Simulation summary

BaLa2O4 [Fd-3m] by DFT-r2SCAN -> volume 20.6 Å³/atom
ordered Sr0.2Ca0.8O [C2/m], -0.8% equibiaxial strain in (001) by DFT-PBEsol -> volume 14.0 Å³/atom
MoPt [P4/nmm] by rSCAN -> volume 15.4 Å³/atom
Ru4PdSi5 [P4/mmm] by r²SCAN+SOC -> volume 12.7 Å³/atom